Simulation summary

According to optB88-vdW, Pb6CdSTe6 [R3m] has a calculated lowest direct bandgap of 0.685 eV. At the HSE06 level, NiAs-type BaO [P63/mmc] (+1% biaxial strain in the (10-10) plane) shows a calculated lowest direct bandgap of 3.804 eV. When unstrained BaO (NaCl type, Fm-3m) is measured, the smallest direct gap is 3.98 eV (single crystal, 2 K, direct gap at X point). According to revTPSS, MgTeO4 [I-4] has a calculated lowest direct bandgap of 3.236 eV. According to HSE06, Li2HgSiSe4 [I-4] has a calculated lowest direct bandgap of 2.934 eV.